r2SCANh run on Ba3ZnTa2O9 (P63/mmc) finished: net magnetic moment μ = 0.0 μ_B/atom
r2SCAN run on IrF5 (Cmc21) finished: net magnetic moment μ = 0.0 μ_B/atom